1. Zn2IrGe (0001) (P6_3/mmc), thickness t = 16.4 Å: WC theoretical electronic band gap 0.00 eV
2. RbCsSb2S4 (100) (C2), thickness t = 19.7 Å: HSEsol theoretical electronic band gap 2.51 eV
3. Zn2Cu2PdTi2 (10-11) (R-3m), thickness t = 3.6 Å: HISS theoretical electronic band gap 0.00 eV
4. Sn2CaS5 (Pmmn), 2D slab, 2-layer: GW (G0W0 from PBEsol) theoretical electronic band gap 2.84 eV